Calculated properties

Compound; Case; experimental value; Functional; Theoretical direct band gap [eV]
cubic zinc sulfide; (111)-plane biaxial strain: -0.5%; unstrained ZnS (cubic, F-43m): band gap = 3.68 eV (298 K); HSE06@PBE; 3.426